First-principles data

## Sr2Ca2SbBiO in I4mm, -2% uniaxial strain along [001]
r²SCAN+D4+SOC results
energy relative to the unstrained cell: 2.863 meV/atom
uniaxial stress, positive in tension: -1.685 GPa

## Ga2Rb2SiGe in P-6m2, no. 187, +1% (0001) biaxial strain
r²SCAN results
energy relative to the unstrained cell: 2.302 meV/atom
mean in-plane stress, positive in tension: 1.218 GPa

## cadmium mercury zinc selenide CdHg2Zn2Se5 in R3m, no. 160, +3.6% (0001) biaxial strain
r²SCAN results
energy relative to the unstrained cell: 18.49 meV/atom
mean in-plane stress, positive in tension: 2.998 GPa

## aluminum antimonide AlSb, +1.6% (110) biaxial strain
PBEsol results
energy relative to the unstrained cell: 4.931 meV/atom
mean in-plane stress, positive in tension: 1.690 GPa

## sodium gallium arsenide NaGaAs in C2/m, no. 12, -3% (001) biaxial strain
LDA results
energy relative to the unstrained cell: 10.39 meV/atom
mean in-plane stress, positive in tension: -2.608 GPa

## sodium yttrium ruthenium hydride NaYRuH6 in F-43m, no. 216, -2.4% (111) biaxial strain
PET-OMAD-S (machine-learned potential) results
energy relative to the unstrained cell: 4.782 meV/atom
mean in-plane stress, positive in tension: -3.557 GPa

## Ni2PtAg3Bi6 intermetallic in R-3, no. 148, +1% (0001) biaxial strain, out-of-plane dimension fixed
PET-OMAD-S (machine-learned potential) results
energy relative to the unstrained cell: 2.360 meV/atom
mean in-plane stress, positive in tension: 1.632 GPa

## SiO2 in P6_322, no. 182, +2.25% [11-20]/[1-100] shear strain
r²SCAN results
energy relative to the unstrained cell: 0.963 meV/atom
shear stress: 1.022 GPa

## wurtzite GaP in P63mc, -2.25% biaxial strain in the (11-20) plane
r²SCAN results
energy relative to the unstrained cell: 13.17 meV/atom
mean in-plane stress, positive in tension: -4.601 GPa

## RuNiAgAl2 intermetallic in I4mm, no. 107, +0.75% (001) biaxial strain
r²SCAN results
energy relative to the unstrained cell: 1.190 meV/atom
mean in-plane stress, positive in tension: 1.878 GPa

## barium lanthanum niobium oxide Ba2LaNbO6 in C2/m, no. 12, +2% strain applied along the [010] axis
r²SCAN+D3(BJ) results
energy relative to the unstrained cell: 2.819 meV/atom
uniaxial stress, positive in tension: 2.806 GPa

## scandium indium nitride Sc4In3N7 in R3m, no. 160, -4.5% strain along the [0001] axis, no transverse cell relaxation
PET-OMat-S+D3(BJ) (machine-learned potential) results
energy relative to the unstrained cell: 27.64 meV/atom
uniaxial stress, positive in tension: -16.99 GPa

## alpha-PbO2, +1% strain applied along the [100] axis
r²SCAN results
energy relative to the unstrained cell: 0.405 meV/atom
uniaxial stress, positive in tension: 0.971 GPa

## wurtzite InAs in P63mc, -1.5% biaxial strain in the (0001) plane
PET-OMAD-S (machine-learned potential) results
energy relative to the unstrained cell: 4.480 meV/atom
mean in-plane stress, positive in tension: -1.717 GPa

## barium tantalum oxide Ba5Ta4O15 in P-3m1, no. 164, +0.8% strain applied along the [1-100] axis
r²SCAN results
energy relative to the unstrained cell: 0.571 meV/atom
uniaxial stress, positive in tension: 1.570 GPa

## diamond cubic Sn, +4.5% (001) biaxial strain, out-of-plane dimension fixed
PET-MAD-S 1.6 (machine-learned potential) results
energy relative to the unstrained cell: 34.16 meV/atom
mean in-plane stress, positive in tension: 3.158 GPa

## Pt2Au3 intermetallic in R-3m, no. 166, +1% (0001) biaxial strain
EAM (force field) results
energy relative to the unstrained cell: 2.433 meV/atom
mean in-plane stress, positive in tension: 2.182 GPa

## Ag2BaSiSe4 in I-42m, no. 121, +0.5% (001) biaxial strain
PBEsol results
energy relative to the unstrained cell: 0.338 meV/atom
mean in-plane stress, positive in tension: 0.430 GPa

## cadmium telluride CdTe, +3% strain applied along the [110] axis
LDA results
energy relative to the unstrained cell: 3.883 meV/atom
uniaxial stress, positive in tension: 1.230 GPa

## Mg3BN3 in P4/mmm, +3% biaxial strain in the (001) plane, other dimensions held
PBEsol results
energy relative to the unstrained cell: 16.12 meV/atom
mean in-plane stress, positive in tension: 7.560 GPa

## FrKI2 in R-3m, -1.5% biaxial strain in the (0001) plane
vdW-DF-cx results
energy relative to the unstrained cell: 0.788 meV/atom
mean in-plane stress, positive in tension: -0.161 GPa

## yttrium aluminum oxide YAlO3 in R-3c, no. 167, +2.4% (0001) biaxial strain
PBEsol results
energy relative to the unstrained cell: 16.75 meV/atom
mean in-plane stress, positive in tension: 11.08 GPa

## calcium lead tin telluride CaPb2SnTe4 in P2/m, no. 10, +2.4% strain applied along the [001] axis
r²SCAN results
energy relative to the unstrained cell: 2.900 meV/atom
uniaxial stress, positive in tension: 1.160 GPa

## Cd3Se2Te in P3m1, +1.5% biaxial strain in the (0001) plane
r²SCAN results
energy relative to the unstrained cell: 3.303 meV/atom
mean in-plane stress, positive in tension: 1.126 GPa